- Ga2TeSe (R3m, #160): PBE+D3(BJ) unit-cell parameter a 3.937 Å, c lattice constant 24.28 Å, D_calc 5.289 g/cm^3, mean NN distance 2.513 Å
- WTiO4 (Cmmm, #65), +2% biaxial strain in the (010) plane: PBE unit-cell parameter a 6.818 Å, length of lattice vector b 6.865 Å, c lattice constant 2.933 Å, D_calc 7.154 g/cm^3, mean NN distance 2.013 Å, smallest first-neighbour distance of tungsten 2.007 Å